First-principles data

PBE+D3(BJ) run on VAsBr in No. 156, +1% uniaxial strain along [1-100] finished: density of states within about 0.2 eV of the Fermi energy = 0.714 states/eV per atom, average Fermi velocity = 2.098 10⁵ m/s, spin polarization near the Fermi level = 25.61 %, maximum site-projected spin moment = 0.723 μ_B, elastic strain energy = 0.383 meV per atom, longitudinal stress in uniaxial tension (+) or compression (−) = 0.709 GPa
GGA-PBEsol run on FeCo₇ in No. 187, +0.8% biaxial strain in the (0001) plane finished: density of states within about 0.2 eV of the Fermi energy = 0.957 states/eV per atom, spin polarization near the Fermi level = -61.12 %, maximum site-projected spin moment = 2.362 μ_B, ⟨σ∥⟩ (tension positive) = 4.026 GPa